Simulation summary

- NbAl$_3$ (niobium trialuminide) (space group I4/mmm), V_Al–P complex, the lowest of the inequivalent Al sites, P next to 8 Al and 4 Nb, including the vacancy's formation, P taken from PH3 with release of H2, removed Al referred to the pure element: r2SCAN+rVV10 on rescaled r2SCAN geometries (remark: not checked against measurements) heat of solution without zero-point correction 0.56 eV, ZPE-corrected solution energy (ZPE from r2SCAN) 0.36 eV
- iridium interstitial in amorphous GeO$_2$, charge +1, Fermi level at mid-gap, mean over cells' lowest sites: r2SCAN+rVV10 on r2SCAN geometries (remark: not checked against measurements; a learned potential made the glass) solution energy relative to bulk Ir 2.80 eV, solution energy relative to a free iridium atom -4.77 eV
- an extra Ni atom in amorphous Al3O3N, charge 0, mean over cells' lowest sites: DFT (r2SCAN) (remark: not checked against measurements; a learned potential made the glass) solution energy relative to bulk Ni 2.11 eV, solution energy relative to a free nickel atom -2.49 eV
- calcium interstitial in amorphous La$_2$Si$_2$O$_7$, charge 0, mean over cells' lowest sites: DFT (r2SCAN) (remark: not checked against measurements; a learned potential made the glass) solution energy relative to bulk Ca -1.04 eV, solution energy relative to a free calcium atom -3.15 eV
- TaTiN$_2$ (space group I4$_1$/amd), platinum dopant on a tantalum site (PtTa), an ordered alloy: RPBE on r2SCAN geometries (remark: not checked against measurements) Pt impurity formation energy, referenced to bulk Pt and bulk Ta 4.19 eV
- NiSi$_2$ (nickel disilicide) (space group Fm$\bar{3}$m), platinum dopant on a nickel site (PtNi): PBEsol on r2SCAN geometries (remark: not checked against measurements) Pt impurity formation energy, referenced to bulk Pt and bulk Ni 0.12 eV
- Ni (space group Fm-3m), interstitial B, ferromagnetic, most stable site, B next to 6 Ni, B taken from α-rhombohedral B: RPBE (remark: this method missed its lab check on heats of solution) heat of solution without zero-point correction 0.13 eV
- AlOs (space group Pm$\bar{3}$m), lanthanum dopant on an aluminum site (LaAl): RPBE on r2SCAN geometries (remark: not checked against measurements) La impurity formation energy, referenced to bulk La and bulk Al 3.84 eV
- RuAl (ruthenium aluminide) (space group Pm$\bar{3}$m), V_Al–Br complex, Br next to 8 Ru and 6 Al, including the vacancy's formation, Br taken from HBr with release of H2, removed Al referred to the pure element: DFT (r2SCAN) (remark: not checked against measurements) heat of solution without zero-point correction 4.86 eV, ZPE-corrected solution energy 4.86 eV
- MoN (space group Pnma), Pt on Mo's site, rich limits set by the pure elements or spontaneous vacancies, ignoring other compounds: PBEsol on r2SCAN geometries (remark: not checked against measurements; the perfect host can distort, which makes this less sure) dissolution energy of Pt from bulk Pt (Mo-rich) 3.93 eV, dissolution energy of Pt from bulk Pt (N-rich) 2.86 eV
- WN (tungsten mononitride) (space group Pm$\bar{3}$m), vanadium dopant on a tungsten site: RPBE on r2SCAN geometries (remark: not checked against measurements) V impurity formation energy, referenced to bulk V and bulk W -0.63 eV
- TaC (space group Fm-3m), Sn on Ta's site: DFT (r2SCAN) (remark: not checked against measurements) Sn impurity formation energy, referenced to bulk Sn and bulk Ta 5.62 eV
- platinum interstitial in amorphous W$_{50}$Si$_{20}$N$_{30}$, relaxed from the largest voids, mean over sites: DFT (r2SCAN) (remark: not checked against measurements; a learned potential made the glass) solution energy relative to bulk Pt -0.14 eV
- Ti2AlC (space group P63/mmc), interstitial Mg: RPBE on r2SCAN geometries (remark: not checked against measurements; it pushes an atom of Al off its site) solution energy of Mg relative to bulk Mg 1.88 eV
- cobalt interstitial in amorphous LaAlO$_3$, charge +2, Fermi level at mid-gap, mean over cells' lowest sites: r2SCAN+rVV10 on r2SCAN geometries (remark: not checked against measurements; a learned potential made the glass) solution energy relative to bulk Co 0.78 eV, solution energy relative to a free cobalt atom -4.11 eV
- Ti$_2$N (dititanium nitride) (space group P4$_2$/mnm), interstitial argon (Ar$_{i}$), most stable site, Ar next to 6 Ti and 6 N, Ar taken from Ar gas: DFT (r2SCAN) (remark: not checked against measurements) heat of solution without zero-point correction 8.07 eV, ZPE-corrected solution energy 8.11 eV
- Nb (niobium metal) (space group Im$\bar{3}$m), manganese on a lattice site (MnNb): optB86b-vdW on r2SCAN geometries (remark: not checked against measurements) solution energy of Mn relative to bulk Mn 0.29 eV
- Ti3SiC2 (space group P63/mmc), interstitial Ta: optB86b-vdW on r2SCAN geometries (remark: not checked against measurements; it pushes an atom of Ti off its site) solution energy of Ta relative to bulk Ta 2.58 eV
- indium interstitial in amorphous Zr$_2$Al$_2$O$_7$, charge +1, Fermi level at mid-gap, mean over cells' lowest sites: PBEsol on r2SCAN geometries (remark: not checked against measurements; a learned potential made the glass) solution energy relative to bulk In 1.05 eV, solution energy relative to a free indium atom -1.68 eV
- HfC (hafnium monocarbide) (space group Fm$\bar{3}$m), sodium dopant on a hafnium site (NaHf): PBEsol on r2SCAN geometries (remark: not checked against measurements) Na impurity formation energy, referenced to bulk Na and bulk Hf 7.50 eV
- Al$_3$Ru$_2$ (space group I4/mmm), chromium dopant on a ruthenium site (CrRu), rich limits set by the pure elements or spontaneous vacancies, ignoring other compounds: DFT (r2SCAN) (remark: not checked against measurements) dissolution energy of Cr from bulk Cr (Ru-rich) 1.30 eV, dissolution energy of Cr from bulk Cr (Al-rich) -0.61 eV
- WSi$_2$ (tungsten disilicide) (space group I4/mmm), palladium dopant on a silicon site (PdSi), rich limits set by the pure elements or spontaneous vacancies, ignoring other compounds: RPBE on r2SCAN geometries (remark: not checked against measurements; may not be converged with the cell's size) dissolution energy of Pd from bulk Pd (W-rich) 1.18 eV, dissolution energy of Pd from bulk Pd (Si-rich) 1.63 eV
- RhSi (rhodium silicide) (space group Pnma), V_Si–I complex, I next to 6 Rh and 4 Si, including the vacancy's formation, I taken from I2 gas, removed Si referred to the pure element: PBEsol on rescaled r2SCAN geometries (remark: not checked against measurements) heat of solution without zero-point correction 3.55 eV, ZPE-corrected solution energy (ZPE from r2SCAN) 3.58 eV
- Ta (tantalum metal) (space group P4$_2$/mnm), S–vacancy complex, the lowest of the inequivalent Ta sites, S next to 8 Ta, including the vacancy's formation, S taken from S2 gas: r2SCAN+rVV10 on rescaled r2SCAN geometries (remark: not checked against measurements) heat of solution without zero-point correction -1.40 eV, ZPE-corrected solution energy (ZPE from r2SCAN) -1.38 eV